First-principles data

Formula	Symmetry	Case	Functional	Remark	Surface energy [J/m2]	observed
TiMoAl6	C2/m	(010) surface, 9.5 Å film	EAM (force field)	-	1.08	-
(110) Lu₂Si₂O₇ surface	No. 12	10.7 Å slab	BLYP	doubtful: it includes the strain energy of another functional's geometry	0.95	-
(010) ordered Mg₀.₅Zn₀.₅O surface	No. 65	15.4 Å slab	MACE-MPA-0 (machine-learned potential)	-	2.90	-
rutile (TiO₂)	-	(101)-oriented surface, 5.0 Å slab	AM05	doubtful: it includes the strain energy of another functional's geometry	0.93	TiO2 (rutile, P42/mnm): mean surface energy 2.2 J/m² (anhydrous surface)